- MnMoCl6 in R-3: r2SCAN+U+rVV10 net spin moment 0.4 μ_B/atom
- PbCl2-type BaBr₂: DFT (r2SCAN) net spin moment 0.0 μ_B/atom
- LiMgO₄P in R3: DFT (r2SCAN) net spin moment 0.0 μ_B/atom
- In₂O₁₂W₃ in P2/c: DFT (r2SCAN) net spin moment 0.0 μ_B/atom
- PtS₂Se₂Zr in R3̄m: r2SCAN+rVV10 net spin moment 0.0 μ_B/atom
- B₄Er₃Ir₁₁ in Cmmm: DFT-PBE (remark: 4f moments left out) net spin moment 0.0 μ_B/atom
- TlSnF3 in R-3: r2SCAN+rVV10 net spin moment 0.0 μ_B/atom
- HIrMn₃ in P6₃/mmc: DFT (r2SCAN) net spin moment 0.0 μ_B/atom
- BeCo₂Rb₂Se₄ in P4₂/nnm: DFT (r2SCAN) net spin moment 0.0 μ_B/atom
- Pb2AlBr7 in P31m: r2SCAN+rVV10 net spin moment 0.0 μ_B/atom
- AuCs₂Ge₄Tl in Pmmn: r2SCAN+rVV10 net spin moment 0.0 μ_B/atom
- Cd₃Cl₂O₂ in P2₁/c: DFT (r2SCAN) net spin moment 0.0 μ_B/atom
- B₂Ir₅PdU₂ in P4/mmm: r2SCAN+rVV10 net spin moment 0.4 μ_B/atom
- Cu₂Mn₃O₈ in C2/m: DFT (r2SCAN) net spin moment 0.0 μ_B/atom
- BaLaMnH6 in P4/nmm: DFT-PBE net spin moment 0.0 μ_B/atom
- B₂CaHfO₆ in R3̄: DFT-PBE net spin moment 0.0 μ_B/atom
- AuMn₂NiSn₂ in P4̄m2: DFT (r2SCAN) net spin moment 1.3 μ_B/atom
- AuF₇Se in P1: r2SCAN+D4 net spin moment 0.0 μ_B/atom
- InPt₂Th₂ in Immm: DFT (r2SCAN) net spin moment 0.0 μ_B/atom
- Cu₃Mn₃O₁₂Ta₂ in Cm: DFT (r2SCAN) (remark: the magnetic order is undecided) net spin moment 0.0 μ_B/atom
- BaH₂ in P4/nmm: DFT (r2SCAN) net spin moment 0.0 μ_B/atom
- KLuMn₂Te₄ in Cm: DFT (r2SCAN) net spin moment 0.0 μ_B/atom
- RbAl2F6 in R-3m: DFT (r2SCAN) net spin moment 0.0 μ_B/atom
- HPt in F4̄3m: DFT (r2SCAN) net spin moment 0.0 μ_B/atom
- As₃Be₄Na in Cmcm: DFT-PBE net spin moment 0.0 μ_B/atom
- Ca₂Ge₆Ni in C2/m: DFT (r2SCAN) net spin moment 0.0 μ_B/atom
- double perovskite Ba₂FeO₆W in Fm3̄m: hybrid DFT (HSE06) net spin moment 0.0 μ_B/atom
- Ga₄Li in I4/m: DFT-PBE net spin moment 0.0 μ_B/atom
- Ba₂BiCoO₆ in I4/mmm: r2SCAN+U net spin moment 0.0 μ_B/atom
- PbSnTe₄Tl₂ in I4̄2m: r2SCAN+rVV10 net spin moment 0.0 μ_B/atom
- NaScW2O8 in P2/c: DFT (r2SCAN) net spin moment 0.0 μ_B/atom
- CrLi₂O₃ in P2₁/m: r2SCAN+U net spin moment 0.0 μ_B/atom